{"compound": "MoSi2", "space_group": "I4/mmm, no. 139", "system": "cleavage along a (001) plane decorated with B interstitials, C11b-type structure, B coverage 2.44 nm⁻² (1 per 4 in-plane primitive cells), neutral supercell, cut across a 1.33 Å interplanar gap, both faces Si-terminated", "method": "RPBE on rescaled r²SCAN geometries", "remark": "not checked against measurements", "change in the relaxed work of separation per B atom (its segregation energy from the crystal to the new surface, negative if it embrittles) [eV]": -2.28, "relative change in the relaxed work of separation (from the pure crystal's) [%]": -20.1, "relaxed work of separation (both faces together) [J/m²]": 3.47}